At the DFT (r2SCAN) level, W substituting for Si in HfSiO4 [I41/amd] (1 in 8) (remark: doubtful: two programs disagree under PBEsol) shows a highest spin moment of any atom of 0.833 Bohr magnetons.
According to DFT (PBEsol), a (1 0 0)-oriented K1 Na1 O5 Sm1 Ta1 surface [P4/nmm] (11.3 Å thick film) has a highest spin moment of any atom of 4.998 Bohr magnetons.
At the DFT (r2SCAN) level, Ir substituting for Ta in wolframite-type ScTaO4 [P2/c] (25% Ir) (remark: doubtful: two programs disagree under PBEsol) shows a highest spin moment of any atom of 0.927 Bohr magnetons.
At the r2SCAN+rVV10 level, a (0 0 1)-oriented α-TeVO4 surface (6.0 Å thick film) shows a highest spin moment of any atom of 0.762 Bohr magnetons.